DFT results

In2NAs in P-4m2 by DFT (PBEsol) (remark: doubtful) -> D(E) averaged from about 0.4 eV below to about 0.4 eV above EF 0.153 states/eV per atom
orthorhombic-I HfO2 in Pbca, (001) surface, 5.0 Å film by DFT (PBE) -> ionisation energy 7.40 eV
calcium indium silicide (CaIn2Si2) in P4mm by MACE-MPA-0 (machine-learned potential) -> enthalpy of formation 0.10 eV per atom
Si3GeS4Se4 in P1 by DFT-LDA (remark: doubtful) -> directionally averaged hole effective mass (harmonic mean) 0.509 m₀
ZrTiN2I2 in Pmm2, nanosheet, number of layers: 1 by DFT (PBE) (remark: doubtful) -> EA 4.95 eV
magnesium yttrium germanide (MgY2Ge2) in P4/mbm by DFT (PBEsol) -> cell length a 7.201 angstrom, unit-cell edge length c 4.189 angstrom
Y2CO (10-10) in R-3m, slab thickness = 4.0 Å by r2SCAN meta-GGA -> surface energy 1.86 J/m²
rhombohedral LaAlO3 in R-3c, (11-20) surface, 5.4 Å film by MACE-MPA-0 (machine-learned potential) -> surface energy 1.02 J/m²
orthorhombic PtSi (0 1 0), slab thickness = 5.5 Å by DFT (PBE) -> ⟨dNN⟩ 2.397 angstrom, height difference between the highest and lowest nuclei in the film 3.513 angstrom, minimum interatomic distance 2.383 angstrom
ordered Si0.5Ge0.5 in Cm, substitutional Ga on the Si site (site 2 of 6), 1 of 18 replaced by DFT-LDA -> cell length a 14.52 angstrom, lattice parameter b 3.882 angstrom, unit-cell edge length c 9.303 angstrom, average nearest-neighbor distance at the 4-coordinate dopant site 2.390 angstrom, ΔV/V (per-atom volumes) 0.357 %
Li2AuGa intermetallic in F-43m by r2SCAN meta-GGA -> enthalpy of formation -0.53 eV per atom
MoGeSi in I4mm, (110) surface, 11.6 Å film by revPBE -> calculated band gap 0.00 eV